{"compound": "Pt4TeS3Se4", "space_group": "Cm", "method": "rVV10", "bulk modulus [GPa]": 52}
{"compound": "RuPtAl2", "space_group": "P4/mmm, #123", "method": "PET-MAD-S 1.6 (machine-learned potential)", "formation energy [eV/atom]": -1.00}
{"compound": "Pd2GeO6", "space_group": "C2/m, #12", "method": "LDA+U", "hole mass (harmonic mean over directions) [m_e]": 2.142}
{"compound": "Sr4PbTe5", "space_group": "I4/mmm, #139", "method": "HSE06", "calculated smallest direct gap [eV]": 1.878}